Calculated properties

SrMnBiH [P4/nmm] was studied in HSE06 (remark: with a line 89% as strong at 718 cm⁻¹), where its wavenumber of the most intense infrared band calculated with HSE06 equals 766 cm^-1. Within HSE06, VS (vanadium(II) sulfide) [P63/mmc] (remark: with a line 96% as strong at 280 cm⁻¹) is found to have a wavenumber of the most intense infrared band calculated with HSE06 of 350 cm^-1. Within HSE06, LaSc2AlTe6 [Cmc21] is found to have a wavenumber of the most intense infrared band calculated with HSE06 of 188 cm^-1, a HSE06 integrated intensity of the strongest infrared band of 1465 km/mol per formula unit, a total IR intensity per unit volume (HSE06) of 13.38 km/mol per Å³, a fraction of the total IR intensity in the strongest line (HSE06) of 33 % and a frequency of the highest optical mode at Γ calculated with the HSE06 hybrid functional, neglecting LO–TO splitting of 288 cm^-1. BaLa2O4 [Fd-3m] was studied in HSE06 (remark: with a line 89% as strong at 309 cm⁻¹), where its wavenumber of the most intense infrared band calculated with HSE06 equals 180 cm^-1. Within HSE06, Sr4RuO6 [R-3c] (remark: with a line 83% as strong at 395 cm⁻¹) is found to have a wavenumber of the most intense infrared band calculated with HSE06 of 441 cm^-1. Within HSE06, CuMg3O4 [I41/acd] is found to have a wavenumber of the most intense infrared band calculated with HSE06 of 374 cm^-1, a HSE06 integrated intensity of the strongest infrared band of 2200 km/mol per formula unit, a total IR intensity per unit volume (HSE06) of 64.34 km/mol per Å³, a fraction of the total IR intensity in the strongest line (HSE06) of 46 % and a frequency of the highest optical mode at Γ calculated with the HSE06 hybrid functional, neglecting LO–TO splitting of 627 cm^-1.